DFT results

LaMgAgGa in F-43m; DFT (r2SCAN); CIELAB lightness L*: 82; CIELAB a* (+ red, − green): 2; CIE b*: 5; C*_ab: 5